Calculated properties

Task: estimate the r²SCAN+rVV10 result for the reaction O-H* + Ta(NtBu)(NEtMe)3 → O-Ta(NtBu)(NEtMe)2* + HNEtMe (first ligand exchange) on SiO2(101) (α-cristobalite, 4.9 single silanols/nm²) (slab area 1.63 nm² per cell).
Answer: length of the new Ta-O bond in the product 1.94 Å

Q: What does r²SCAN+rVV10 give for the reaction O-H* + Ta(NMe2)5 → O-Ta(NMe2)4* + HNMe2 (first ligand exchange) on hydroxylated wurtzite ZnO(0001), with 5.6 bridging OH per nm² (1.08 nm² cell) (remark: the polar slab has an unscreened field)?
A: The length of the new Ta-O bond in the product is 2.06 Å.